[HSE06 + spin-orbit coupling] HgAs2 [P-3m1], electrons: peak thermoelectric power factor per relaxation time at room temperature for a thermopower magnitude of 100 μV/K or more = 11 ×10¹⁰ W/(m K² s), peak thermoelectric power factor per relaxation time at 600 K for a thermopower magnitude of 100 μV/K or more = 47 ×10¹⁰ W/(m K² s)
[r2SCAN + spin-orbit coupling] DyNiSb [F-43m, cubic], CB electrons (remark: The undoped crystal's own electrons and holes change the coefficient by 10 μV/K or more up to 10¹⁹ per cm³ at 600 K and up to 10²⁰ at 900 K, and the second set's often at heavier doping and lower temperature too. Those values, of which some even have their sign reversed, hang on the gap, and on giving electrons and holes the same relaxation time. In the DFT code and without spin-orbit coupling, HSE06 gives these bands a gap of 0.45 eV): maximum power factor per unit relaxation time (PF/τ) at room temperature = 23 ×10¹⁰ W/(m K² s), maximum power factor per unit relaxation time (PF/τ) at 600 K = 58 ×10¹⁰ W/(m K² s), maximum power factor per unit relaxation time (PF/τ) at 900 K = 97 ×10¹⁰ W/(m K² s)
[HSE06 + spin-orbit coupling] cotunnite-type lead dibromide [Pnma, orthorhombic], CB electrons: maximum power factor per unit relaxation time (PF/τ) at room temperature = 12 ×10¹⁰ W/(m K² s), maximum power factor per unit relaxation time (PF/τ) at 600 K = 24 ×10¹⁰ W/(m K² s), maximum power factor per unit relaxation time (PF/τ) at 900 K = 32 ×10¹⁰ W/(m K² s)
[r2SCAN + spin-orbit coupling] Cd₂P₃I [C2/c, monoclinic], positive charge carriers (holes): peak thermoelectric power factor per relaxation time at room temperature for a thermopower magnitude of 100 μV/K or more = 9.4 ×10¹⁰ W/(m K² s)